Within DFT (PBEsol), C4NbSi2Ta in P3m1 (uniaxial strain ε = -0.8% along [11-20]) is found to have a volume of 12 Å³/atom.
Within r2SCAN+rVV10, CSe2TaW in P3m1 is found to have an energy of formation of -0.6 eV/atom.
CdMg3Te4 in P-4m2 was studied in r2SCAN meta-GGA (remark: without LO-TO splitting), where its top optical phonon equals 282 cm-1.
As2Ta in P6422 was studied in PET-OMat-S (machine-learned potential), where its energy of formation equals -0.1 eV/atom.
Within DFT (PBEsol), Au2GeSb in R3m (remark: without LO-TO splitting) is found to have a top optical phonon of 140 cm-1.
Within r2SCAN+D3(BJ), S3Sn2Te in Pm is found to have a volume of 26 Å³/atom.
Within DFT (PBEsol), F6InTa in Fm-3m is found to have a bulk modulus of 16 GPa.
Within DFT-LDA, Ge2Bi2S5 in P-3m1 is found to have a volume of 22 Å³/atom.